Calculated properties

Cl2NbS2 (No. 12) / MS2 / calculated least direct gap: 1.82 eV
Cl3Re (No. 166) / GGA-PBEsol (remark: it relaxed far from the starting structure) / calculated band gap: 1.07 eV
post-perovskite CaO3Pt / HSE / isotropic shear modulus: 82.7 GPa / isotropic Young's modulus: 214 GPa / isotropic Poisson's ratio: 0.291 / elastic constant C11: 392 GPa / elastic constant C12: 96.9 GPa / elastic constant C13: 63.3 GPa
Au2Ti (No. 139) / vdW-DF2 / lattice constant a: 3.573 Å / lattice constant c: 8.918 Å; vs experimental value: a = 3.419, c = 8.514 Å (C11b)